| formula | symmetry | system | functional | Seebeck coefficient at 600 K and a hole concentration of 10²¹ cm⁻³ with a scattering rate proportional to the density of states [μV/K] |
|---|---|---|---|---|
| ZnSe (zinc monoselenide) | P6222, no. 180 | - | Boltzmann transport with scattering in proportion to the density of states (r²SCAN's bands fitted to HSE06's, with spin-orbit coupling) | 23 |
| CaBi2Te4 | R-3m, no. 166 | temperature: 600, bands: hse06, doping: 21 | Boltzmann transport with scattering in proportion to the density of states (r²SCAN's bands fitted to HSE06's, with spin-orbit coupling) | -24 |